alpha-dineodymium trisulfide
functional: r2SCAN, harmonic
lowest optical phonon at Γ (negative if imaginary) by r2SCAN: 48 cm⁻¹
highest phonon at Γ without the LO shift by r2SCAN: 327 cm⁻¹
lowest phonon among the waves that double the cell (negative if imaginary) by r2SCAN: 28 cm⁻¹
most imaginary phonon (negative, or 0 if there is none) by r2SCAN: 0 cm⁻¹
top of the phonon spectrum by r2SCAN: 328 cm⁻¹
mean phonon frequency by r2SCAN: 180 cm⁻¹

palmierite-type strontium orthovanadate
functional: r2SCAN, harmonic
lowest optical phonon at Γ (negative if imaginary) by r2SCAN: -67 cm⁻¹
highest phonon at Γ without the LO shift by r2SCAN: 900 cm⁻¹
lowest phonon among the waves that double the cell (negative if imaginary) by r2SCAN: -66 cm⁻¹
most imaginary phonon (negative, or 0 if there is none) by r2SCAN: -67 cm⁻¹
top of the phonon spectrum by r2SCAN: 973 cm⁻¹

ScHf3N4 (Pm-3m), element: Sc
functional: r2SCAN, harmonic
lowest optical phonon at Γ (negative if imaginary) by r2SCAN: 150 cm⁻¹
highest phonon at Γ without the LO shift by r2SCAN: 512 cm⁻¹
lowest phonon among the waves that double the cell (negative if imaginary) by r2SCAN: 111 cm⁻¹
most imaginary phonon (negative, or 0 if there is none) by r2SCAN: 0 cm⁻¹
top of the phonon spectrum by r2SCAN: 554 cm⁻¹
mean phonon frequency by r2SCAN: 339 cm⁻¹

PtIn₆Ga₂O₈ (No. 225)
functional: r2SCAN, harmonic
lowest optical phonon at Γ (negative if imaginary) by r2SCAN: 69 cm⁻¹
highest phonon at Γ without the LO shift by r2SCAN: 626 cm⁻¹
lowest phonon among the waves that double the cell (negative if imaginary) by r2SCAN: 67 cm⁻¹
most imaginary phonon (negative, or 0 if there is none) by r2SCAN: 0 cm⁻¹
top of the phonon spectrum by r2SCAN: 626 cm⁻¹
mean phonon frequency by r2SCAN: 283 cm⁻¹

Ho(SH)S (No. 11)
functional: r2SCAN, harmonic
lowest optical phonon at Γ (negative if imaginary) by r2SCAN: 72 cm⁻¹
highest phonon at Γ without the LO shift by r2SCAN: 2672 cm⁻¹
lowest phonon among the waves that double the cell (negative if imaginary) by r2SCAN: 11 cm⁻¹
most imaginary phonon (negative, or 0 if there is none) by r2SCAN: 0 cm⁻¹
top of the phonon spectrum by r2SCAN: 2674 cm⁻¹
mean phonon frequency by r2SCAN: 439 cm⁻¹

Hg₂SnSiP₄ (No. 82)
functional: r2SCAN, harmonic
lowest optical phonon at Γ (negative if imaginary) by r2SCAN: 40 cm⁻¹
highest phonon at Γ without the LO shift by r2SCAN: 450 cm⁻¹
lowest phonon among the waves that double the cell (negative if imaginary) by r2SCAN: 33 cm⁻¹
most imaginary phonon (negative, or 0 if there is none) by r2SCAN: 0 cm⁻¹
top of the phonon spectrum by r2SCAN: 466 cm⁻¹
mean phonon frequency by r2SCAN: 220 cm⁻¹

CuHgTeI (Pna21), element: Cu
functional: r2SCAN, harmonic
lowest optical phonon at Γ (negative if imaginary) by r2SCAN: 13 cm⁻¹
highest phonon at Γ without the LO shift by r2SCAN: 185 cm⁻¹
lowest phonon among the waves that double the cell (negative if imaginary) by r2SCAN: 15 cm⁻¹
most imaginary phonon (negative, or 0 if there is none) by r2SCAN: 0 cm⁻¹
top of the phonon spectrum by r2SCAN: 186 cm⁻¹
mean phonon frequency by r2SCAN: 90 cm⁻¹

Ag₂SiS₃ (No. 14), element: Ag
functional: r2SCAN, harmonic
lowest optical phonon at Γ (negative if imaginary) by r2SCAN: 27 cm⁻¹
highest phonon at Γ without the LO shift by r2SCAN: 592 cm⁻¹
lowest phonon among the waves that double the cell (negative if imaginary) by r2SCAN: 20 cm⁻¹
most imaginary phonon (negative, or 0 if there is none) by r2SCAN: 0 cm⁻¹
top of the phonon spectrum by r2SCAN: 592 cm⁻¹
mean phonon frequency by r2SCAN: 211 cm⁻¹

Mn₂Fe₃Al₄ (No. 164)
functional: r2SCAN, harmonic
lowest optical phonon at Γ (negative if imaginary) by r2SCAN: 81 cm⁻¹
highest phonon at Γ without the LO shift by r2SCAN: 378 cm⁻¹
lowest phonon among the waves that double the cell (negative if imaginary) by r2SCAN: -21 cm⁻¹
most imaginary phonon (negative, or 0 if there is none) by r2SCAN: -21 cm⁻¹
top of the phonon spectrum by r2SCAN: 395 cm⁻¹

Rb₂Li₂GeO₄ (No. 2)
functional: r2SCAN, harmonic
lowest optical phonon at Γ (negative if imaginary) by r2SCAN: 59 cm⁻¹
highest phonon at Γ without the LO shift by r2SCAN: 767 cm⁻¹
lowest phonon among the waves that double the cell (negative if imaginary) by r2SCAN: 35 cm⁻¹
most imaginary phonon (negative, or 0 if there is none) by r2SCAN: 0 cm⁻¹
top of the phonon spectrum by r2SCAN: 792 cm⁻¹
mean phonon frequency by r2SCAN: 328 cm⁻¹

L12 Ni3Ge (Pm-3m)
functional: r2SCAN, harmonic
lowest optical phonon at Γ (negative if imaginary) by r2SCAN: 170 cm⁻¹
highest phonon at Γ without the LO shift by r2SCAN: 297 cm⁻¹
lowest phonon among the waves that double the cell (negative if imaginary) by r2SCAN: 92 cm⁻¹
most imaginary phonon (negative, or 0 if there is none) by r2SCAN: 0 cm⁻¹
top of the phonon spectrum by r2SCAN: 311 cm⁻¹
mean phonon frequency by r2SCAN: 194 cm⁻¹

MnGa₂ (No. 123)
functional: r2SCAN, harmonic
lowest optical phonon at Γ (negative if imaginary) by r2SCAN: 94 cm⁻¹
highest phonon at Γ without the LO shift by r2SCAN: 229 cm⁻¹
lowest phonon among the waves that double the cell (negative if imaginary) by r2SCAN: 44 cm⁻¹
most imaginary phonon (negative, or 0 if there is none) by r2SCAN: 0 cm⁻¹
top of the phonon spectrum by r2SCAN: 261 cm⁻¹
mean phonon frequency by r2SCAN: 154 cm⁻¹